DFT results

Within TASK, NaAcSbH [P-6m2] is found to have a harmonic average of the effective mass of holes over crystal directions of 0.723 m0.
NiAu3 [P4/mmm] was studied in PBEsol, where its volume equals 15.3 Å³/atom.
HfBe2 [P6/mmm] was studied in vdW-DF3-opt2 (remark: without LO-TO splitting), where its top zone-centre optical mode equals 621 cm-1.
IrAlS [Pmn2_1] was studied in PBEsol (remark: doubtful), where its average electronic part of the relative permittivity equals 18.09 and its directionally averaged long-wavelength refractive index equals 4.253.
Rb2SiGeH6 [Pm] was studied in mBJ, where its theoretical energy gap equals 3.40 eV.
Within PBEsol, MgBeGe2P4 [I-4] (ε_biax = -2.4% in the (001) plane) is found to have a total energy per atom referenced to zero strain of 8.678 meV/atom and a mean biaxial stress (tension positive) of -3.062 GPa.
Cs3NaS [Pm-3m] (at the lattice parameters of Cs3NaSe) was studied in HSE06, where its theoretical energy gap equals 0.63 eV.
Within PBEsol, Th2NAsO [P3m1] (ε_biax = +1.5% in the (0001) plane) is found to have a volume of 19.7 Å³/atom.
Within MGGAC, Hf2Ti2P [P-3m1] is found to have an electronic DOS in a window of about ±0.2 eV centered on the Fermi energy of 0.694 states/eV per atom.
Ba3Ti2Se6 [I4/mmm] was studied in PBEsol, where its density ρ equals 5.304 g cm⁻³, its average nearest-neighbor distance equals 2.671 angstrom, its lattice constant a equals 4.937 angstrom, its unit-cell parameter c equals 25.21 angstrom and its average Se-site bond length (first coordination sphere) equals 2.492 angstrom.
Within AM05, VCoGe [P6_3/mmc] (ε_biax = -2.4% in the (0001) plane) is found to have a volume of 11.8 Å³/atom.
Mn2C [I4/mcm] was studied in PBEsol, where its theoretical energy gap equals 0.00 eV.
Within PBEsol, W2ZnSi3 [P4mm] is found to have an electronic DOS in a window of about ±0.2 eV centered on the Fermi energy of 0.623 states/eV per atom, a VRH shear modulus G of 94.04 GPa, an E_VRH of 245.1 GPa, an elastic stiffness constant C11 of 260.1 GPa, an elastic stiffness constant C12 of 224.8 GPa and an elastic stiffness constant C13 of 127.8 GPa.
Within PBEsol, Pb4Cu2SeTe5 [P3m1] is found to have a volume of 27.2 Å³/atom.
Within vdW-DF3-opt1, Ga2Se2S [Cm] is found to have a ΔEf of -0.55 eV per atom.
NaB2NbO6 [R-3] was studied in DD-r2SCANH, where its theoretical smallest valence-to-conduction band gap at the same k-point equals 6.550 eV.
FePd2Cu [P4/mmm] (uniaxial [001] strain of -1.5%) was studied in EAM (force field) (remark: without LO-TO splitting), where its top zone-centre optical mode equals 247 cm-1.
Pd5CdSe [P4/mmm] (at the lattice parameters of Pd5InSe) was studied in r²SCAN, where its phonon-limited basal-plane resistivity at room temperature equals 30.01 uOhm cm, its ρph(300 K) along c equals 22.44 uOhm cm, its electron-phonon coupling strength λ equals 0.279 and its electron mean free path λ (300 K) equals 11.90 nm.
Within PBEsol, Al3BSb4 [Pmm2] is found to have a theoretical energy gap of 0.21 eV.
Within sX-LDA, AuIn [Pm-3m] is found to have a theoretical energy gap of 0.00 eV. In experiments on AuIn (phase not stated), the band gap is 0 eV (a metal, no gap).
Zn2SbTe [P-6m2] was studied in MACE-MPA-0 (machine-learned potential), where its ΔEf equals -0.01 eV per atom.
Within vdW-DF2, Be2Hg2STe3 [Pmm2] (-3% biaxial strain in the (001) plane, other dimensions held) is found to have a total energy per atom referenced to zero strain of 15.62 meV/atom and a mean biaxial stress (tension positive) of -3.048 GPa.
Within PBEsol, Ru3Co2Al5 [P2/m] is found to have a Debye characteristic temperature from elastic data of 566.4 K.
Within r2SCAN+rVV10, Mo2SSeTe2 [R3m] (ε_biax = +2.4% in the (0001) plane) is found to have a volume of 22.8 Å³/atom.